Q: What does GGA-PBEsol give for Ag (space group I4/mmm) (remark: doubtful)?
A: The structural energy difference ΔE relative to the fcc phase is 35.38 meV per atom.

Task: estimate the GGA-PBEsol result for body-centered cubic platinum (remark: doubtful: it includes the strain energy of another functional's geometry).
Answer: structural energy difference ΔE relative to the fcc phase 121.8 meV per atom

Task: estimate the PBE+D3(BJ) result for Li (space group Im-3m) (started as I-43d) (remark: doubtful: it includes the strain energy of another functional's geometry).
Answer: structural energy difference ΔE relative to the fcc phase 7.14 meV per atom

Q: What does LDA give for hcp nickel (space group P63/mmc, no. 194) (remark: doubtful: it includes the strain energy of another functional's geometry)?
A: The structural energy difference ΔE relative to the fcc phase is 27.42 meV per atom.

Task: estimate the TPSS result for aluminum (space group Cmcm, no. 63) (remark: doubtful: it includes the strain energy of another functional's geometry).
Answer: structural energy difference ΔE relative to the fcc phase 109.9 meV per atom

Task: estimate the r²SCAN result for body-centered cubic gold (remark: doubtful: it includes the strain energy of another functional's geometry).
Answer: structural energy difference ΔE relative to the fcc phase 25.03 meV per atom

Q: What does PET-OMAD-S (machine-learned potential) give for iridium (space group Fd-3m, no. 227)?
A: The structural energy difference ΔE relative to the fcc phase is 841.8 meV per atom.

Q: What does EAM (force field) give for hcp ruthenium?
A: The structural energy difference ΔE relative to the fcc phase is -152.2 meV per atom.